{"compound": "MgSe", "space_group": "P42/mnm, tetragonal", "system": "(100) plane strained biaxially by +1.6%", "method": "CHGNet 0.3.0 (machine-learned potential)", "E_strain [meV per atom]": -1.498, "average of the two in-plane principal stresses (tension taken as positive) [GPa]": 0.723}
{"compound": "ecandrewsite (ZnTiO3)", "system": "+2.25% strain applied along the [0001] axis", "method": "MS-B86bl", "E_strain [meV per atom]": 3.920, "axial stress under uniaxial loading (tensile positive) [GPa]": 4.982}
{"compound": "Na2LiRhH6", "space_group": "P-3m1, trigonal", "system": "(0001) plane strained biaxially by +1.6%", "method": "AM05", "E_strain [meV per atom]": 0.801, "average of the two in-plane principal stresses (tension taken as positive) [GPa]": 0.835}
{"compound": "BeHg2ZnTe4", "space_group": "R3m, rhombohedral", "system": "+2.4% biaxial (10-10) strain at constant perpendicular cell length", "method": "MACE-MPA-0 (machine-learned potential)", "E_strain [meV per atom]": 10.45, "average of the two in-plane principal stresses (tension taken as positive) [GPa]": 2.088}